HSEsol+SOC gives an isolated sheet of calcium thorium bromide CaThBr6 [Pmma] (2L) (remark: doubtful: the cell may not be fully relaxed) an ionisation energy of 7.14 eV.

r²SCAN gives a (11-20) slab of manganese zinc oxide Mn2ZnO6 [P-31m] (9.6 Å thick layer) an ionisation energy of 6.96 eV.

r²SCAN gives the (111) surface of Rb2PdF6 [Fm-3m] (9.9 Å film) an ionisation energy of 7.39 eV.

r2SCAN+D3(BJ) predicts that a CdPo(110) slab [F-43m] (14.2 Å thick layer) has an ionisation energy of 5.05 eV.